DFT results

crystal & space group & functional & result \\
\hline
monoclinic Bi1 Cl1 I2 Zn3 & Pm, No. 6 & r2SCAN+D4+SOC & formation energy -0.57 eV per atom \\
orthorhombic Co1 Fe1 Ni4 Ta2 & Cmmm, No. 65 & AM05 & density of states within about 0.4 eV of the Fermi level 0.882 states/eV per atom; spin polarisation near the Fermi level -40.29 %; largest spin moment on one atom 1.624 μB \\